With HSE06, we obtain for Ag3AuIn4O8 [R-3m] a formation energy of -1.1 eV per atom.
Calculations on Ta5Ni [Cmmm] with PET-OMat-S (machine-learned potential) yield a formation energy of 0.0 eV per atom.